Relaxed structures from a DFT study of these cases:
- solid Co(C13H24N2)(CH2SiMe3)2 (C13H24N2 has SMILES Cc1c(C)[n+](C(C)(C)C)[c-]n1C(C)(C)C, CH2SiMe3 has SMILES C[Si](C)(C)[CH2-]); molecular crystal
- gaseous Co(C13H24N2)(CH2SiMe3)2 (C13H24N2 has SMILES Cc1c(C)[n+](C(C)(C)C)[c-]n1C(C)(C)C, CH2SiMe3 has SMILES C[Si](C)(C)[CH2-])

They can include metastable forms, forms that only their symmetry keeps from distorting, and reference structures, such as a clean host or a free molecule. Many lattices were held, and may come from another functional.

The crystal (CoSi2C21H46N2, net moment 12 μB), relaxed in rev-vdW-DF2 with the lattice free:
{"group": "P2_1/c", "cell": {"a": 15.163, "b": 9.509, "c": 22.839, "beta": 130.71}, "sites": [["C", "4e", 0.0072, 0.2065, 0.0007], ["C", "4e", 0.0362, 0.1453, 0.3916], ["C", "4e", 0.0427, 0.7026, 0.3378], ["C", "4e", 0.0747, 0.04, 0.8158], ["C", "4e", 0.1367, 0.5925, 0.3645], ["C", "4e", 0.1447, 0.6146, 0.6666], ["C", "4e", 0.1834, 0.5974, 0.1283], ["C", "4e", 0.2195, 0.6453, 0.3521], ["C", "4e", 0.2353, 0.0774, 0.9769], ["C", "4e", 0.2479, 0.1219, 0.388], ["C", "4e", 0.251, 0.6879, 0.9993], ["C", "4e", 0.2626, 0.6565, 0.5079], ["C", "4e", 0.2702, 0.2041, 0.7821], ["C", "4e", 0.3151, 0.1803, 0.5727], ["C", "4e", 0.3277, 0.5817, 0.5757], ["C", "4e", 0.3578, 0.1623, 0.1742], ["C", "4e", 0.3705, 0.1789, 0.113], ["C", "4e", 0.4042, 0.6416, 0.6553], ["C", "4e", 0.4289, 0.0458, 0.3712], ["C", "4e", 0.4629, 0.1901, 0.9592], ["C", "4e", 0.4987, 0.1804, 0.1492], ["Co", "4e", 0.1687, 0.2483, 0.9117], ["H", "4e", 0.0031, 0.1763, 0.1412], ["H", "4e", 0.0139, 0.0823, 0.8223], ["H", "4e", 0.0164, 0.6028, 0.1679], ["H", "4e", 0.0216, 0.2027, 0.2258], ["H", "4e", 0.0237, 0.0133, 0.7545], ["H", "4e", 0.0484, 0.2077, 0.5437], ["H", "4e", 0.057, 0.6549, 0.4981], ["H", "4e", 0.0748, 0.128, 0.0194], ["H", "4e", 0.0761, 0.0526, 0.4306], ["H", "4e", 0.0774, 0.6902, 0.8566], ["H", "4e", 0.0872, 0.522, 0.6443], ["H", "4e", 0.1371, 0.1229, 0.8286], ["H", "4e", 0.1445, 0.5062, 0.0888], ["H", "4e", 0.1671, 0.6507, 0.9805], ["H", "4e", 0.1693, 0.6653, 0.2901], ["H", "4e", 0.1776, 0.062, 0.3353], ["H", "4e", 0.1788, 0.6355, 0.7257], ["H", "4e", 0.2139, 0.1196, 0.7745], ["H", "4e", 0.2153, 0.2256, 0.2316], ["H", "4e", 0.2191, 0.5843, 0.6711], ["H", "4e", 0.2235, 0.1754, 0.5466], ["H", "4e", 0.2294, 0.5569, 0.1871], ["H", "4e", 0.2484, 0.6442, 0.1268], ["H", "4e", 0.2591, 0.6476, 0.9579], ["H", "4e", 0.2634, 0.7437, 0.3834], ["H", "4e", 0.2673, 0.1367, 0.1467], ["H", "4e", 0.2865, 0.5658, 0.3715], ["H", "4e", 0.2975, 0.0439, 0.4357], ["H", "4e", 0.3199, 0.6378, 0.0551], ["H", "4e", 0.3217, 0.1586, 0.5283], ["H", "4e", 0.334, 0.1548, 0.78], ["H", "4e", 0.363, 0.0966, 0.6166], ["H", "4e", 0.3648, 0.6367, 0.6822], ["H", "4e", 0.3665, 0.5316, 0.8266], ["H", "4e", 0.379, 0.2368, 0.7042], ["H", "4e", 0.4156, 0.0824, 0.2181], ["H", "4e", 0.421, 0.747, 0.153], ["H", "4e", 0.4238, 0.105, 0.9685], ["H", "4e", 0.4553, 0.5825, 0.32], ["H", "4e", 0.4556, 0.7324, 0.8091], ["H", "4e", 0.4797, 0.6419, 0.5491], ["H", "4e", 0.4814, 0.7472, 0.9871], ["H", "4e", 0.4819, 0.0844, 0.3572], ["H", "4e", 0.4876, 0.5101, 0.927], ["H", "4e", 0.4892, 0.589, 0.6944], ["H", "4e", 0.4954, 0.6968, 0.3958], ["N", "4e", 0.2069, 0.5579, 0.4483], ["N", "4e", 0.3095, 0.0608, 0.0557], ["Si", "4e", 0.0667, 0.7282, 0.1002], ["Si", "4e", 0.3486, 0.1935, 0.3753]]}

A free molecule (21 C, 1 Co, 46 H, 2 N and 2 Si atoms, net moment 3 μB), relaxed in rev-vdW-DF2:
72
pbc="F F F"
H 1.031 -0.369 4.528
H -0.386 0.701 4.509
H 1.238 1.387 4.583
H 2.592 2.383 3.542
H 2.937 3.115 1.973
H 3.759 1.617 2.452
H -2.139 -0.793 -0.002
H -2.743 -2.056 1.07
H -1.099 -2.221 0.418
H -0.116 -2.414 2.839
H -1.86 -2.543 3.163
H -0.875 -1.426 4.117
H -2.102 0.751 3.44
H -3.328 -0.34 2.756
H -2.619 0.951 1.748
H 2.004 0.014 -1.914
H 2.282 1.586 -2.708
H 0.664 1.192 -2.089
H 0.679 3.323 -0.798
H 2.292 3.71 -1.458
H 2.013 3.759 0.297
H 4.108 2.197 0.354
H 4.152 1.802 -1.368
H 3.908 0.503 -0.177
H 3.466 -1.765 -1.171
H 3.548 -3.047 0.056
H 2.499 -1.627 0.322
H 1.449 -5.088 -2.988
H 2.942 -5.135 -2.015
H 2.75 -3.922 -3.307
H 0.38 -3.728 0.973
H 1.266 -5.135 0.358
H -0.342 -4.746 -0.297
H -1.666 2.46 0.143
H -1.55 3.58 -1.234
H -3.002 3.592 -0.213
H -4.944 0.058 -1.533
H -4.133 0.29 0.029
H -5.223 1.545 -0.597
H -3.077 3.173 -3.814
H -4.559 3.383 -2.847
H -4.378 1.968 -3.916
H -0.641 -2.704 -2.447
H 0.702 -1.706 -3.038
H -1.202 0.859 -3.253
H -2.37 -0.429 -2.908
C 0.319 0.276 0.428
C 0.732 0.663 2.647
C 1.676 1.348 1.925
N -0.083 0.007 1.72
N 1.416 1.096 0.573
Co -0.53 -0.5 -1.174
C 0.64 0.584 4.136
C 2.798 2.156 2.488
C -1.831 -1.497 0.804
C -1.015 -1.842 3.113
C -2.402 0.211 2.532
C 1.742 1.08 -1.892
C 1.76 3.222 -0.627
C 3.668 1.55 -0.412
C -1.319 -0.77 2.051
C 2.148 1.736 -0.572
C 2.867 -2.334 -0.44
C 2.219 -4.463 -2.507
C 0.603 -4.304 0.061
C -2.243 2.934 -0.668
C -4.456 0.807 -0.887
C -3.84 2.637 -3.226
C 0.234 -2.107 -2.116
C -1.809 0.407 -2.442
Si 1.437 -3.252 -1.277
Si -3.039 1.654 -1.817

A free molecule (21 C, 1 Co, 46 H, 2 N and 2 Si atoms, net moment 3 μB), relaxed in rev-vdW-DF2:
72
pbc="F F F"
H -1.579 -4.676 0.889
H -2.808 -4.16 -0.284
H -3.18 -4.162 1.442
H -3.545 -2.962 2.966
H -3.696 -1.259 3.406
H -2.338 -2.22 4.028
H -0.123 -0.287 -2.161
H 0.577 -1.667 -3.004
H 1.214 -1.244 -1.401
H 0.703 -3.709 -0.608
H 0.369 -3.867 -2.348
H -0.811 -4.467 -1.175
H -2.779 -2.907 -1.911
H -1.738 -2.541 -3.307
H -2.399 -1.212 -2.314
H 0.453 1.391 2.203
H -0.696 2.672 2.668
H -0.697 2.076 1
H -3.143 2.257 2.82
H -3.82 0.64 2.509
H -3.125 1.585 1.165
H -2.223 -0.056 4.465
H -1.241 1.413 4.502
H -0.47 -0.143 4.119
H 2.144 0.226 3.267
H 2.901 -1.37 3.093
H 1.295 -1.069 2.378
H 5.408 0.876 0.548
H 5.409 -0.114 2.031
H 4.713 1.527 2.048
H 3.777 -1.46 -1.054
H 2.563 -2.32 -0.072
H 4.252 -2.258 0.463
H 1.998 1.166 -3.273
H 0.63 1.031 -4.408
H 1.893 2.251 -4.682
H 2.103 4.755 -2.827
H 0.959 4.966 -1.481
H 2.21 3.704 -1.391
H -1.322 4.764 -3.604
H -1.435 3.336 -4.656
H -0.099 4.494 -4.871
H 2.683 1.334 -0.969
H 2.156 2.125 0.531
H -1.57 1.615 -2.121
H -1.237 2.936 -0.982
C -0.849 -0.565 0.463
C -1.928 -2.54 0.863
C -2.173 -1.711 1.929
N -1.111 -1.827 -0.02
N -1.496 -0.512 1.674
Co 0.213 0.801 -0.462
C -2.39 -3.952 0.71
C -2.972 -2.043 3.145
C 0.297 -1.303 -2.002
C -0.091 -3.665 -1.37
C -1.992 -2.234 -2.281
C -0.567 1.767 2.053
C -3.015 1.335 2.232
C -1.384 0.455 3.981
C -0.731 -2.266 -1.402
C -1.62 0.744 2.487
C 2.283 -0.619 2.572
C 4.822 0.612 1.444
C 3.453 -1.672 -0.021
C 1.301 1.745 -3.901
C 1.511 4.214 -2.07
C -0.729 3.991 -4.119
C 2.141 1.159 -0.016
C -0.749 2.158 -1.605
Si 3.126 -0.084 0.961
Si 0.315 3.001 -2.882
